Simulation summary

Formula	Space group	Case	Method	Remark	Result
CuInSSe	I212121	-0.75% uniaxial strain along [001]	DFT (r2SCAN)	without LO-TO splitting	highest phonon wavenumber at q = 0 (without LO–TO splitting) 300 cm⁻¹
tetragonal ScAl₄P₅	I4̄	-	SevenNet-l3i5 (machine-learned potential)	-	bulk modulus B0 83 GPa
monoclinic Lu₂ScSn₃O₆	C2/m	-	MS-PBEl	-	electronic density of states near the Fermi level (within about 0.4 eV) 0.125 states/eV per atom
trigonal CaInAlF₆	P312	-	WC	-	volume 16.8 Å3/atom
tetragonal BiSO	I4/mmm	-	DFT (r2SCAN)	-	stiffness matrix element C44 -0.82 GPa
triclinic Cu₂ZnSnS₃Se	P1	+2% uniaxial strain along [010]	PET-OMAD-S+D3(BJ) (machine-learned potential)	without LO-TO splitting	highest phonon wavenumber at q = 0 (without LO–TO splitting) 340 cm⁻¹
rhombohedral MgZnO₂	R3m	-	DFT (LDA)	doubtful	harmonic average of the effective mass of holes over crystal directions 0.734 mₑ
monoclinic Sb₄O₂S₂TeSe	Cm	-	HSE06+D3(BJ)	-	harmonic average of the effective mass of holes over crystal directions 0.289 mₑ; G_VRH 25.44 GPa; Hill-averaged Young's modulus 61.30 GPa; maximum phonon frequency at Γ (simulation cell) 607.7 cm⁻¹; mixing enthalpy with respect to C2/m Sb₂OSSe and C2/m Sb₂OSTe 3.308 meV/atom; Poisson's ratio νH in the Hill approximation 0.205